{"formula": "baddeleyite-type HfO2", "case": "substitutional In on the Hf site, charge -1, atom: Hf with 7 O at 1.99 to 2.27 Å, 3.9 Å from the defect", "xc": "r2SCAN ΔSCF", "remark": "such values missed their lab check, which had only other elements; the frozen core may make Hf's shifts 10 to 20% too large", "Hf 4f core-level shift (CLS) referenced to the ideal bulk crystal [eV]": -0.30, "Hf 4f BE shift due to initial-state effects, relative to the perfect lattice [eV]": -0.30, "core-hole screening component of the hafnium 4f XPS chemical shift vs. the defect-free crystal [eV]": 0.00}